Computed values

Compound & Symmetry & Case & Functional & Result \\
\hline
Ni₈H(111) surface & Fm3̄m & - & learned potential, on a structure that it relaxed and DFT didn't & E_ads(H) (MLIP relaxation and energy) -0.62 eV; E_ads(O) (MLIP relaxation and energy) 0.17 eV; E_ads(H) − E_ads(O) (MLIP relaxation and energies) -0.78 eV \\
K₄Co₃FeO₈(001) surface & P4mm & - & learned potential, on a structure that it relaxed and DFT didn't & E_ads(H) (MLIP relaxation and energy) -0.77 eV \\
Rb6K3Rh2O9 & C2/m & (001) surface & learned potential, on a structure that it relaxed and DFT didn't & E_ads(H) (MLIP relaxation and energy) -1.85 eV \\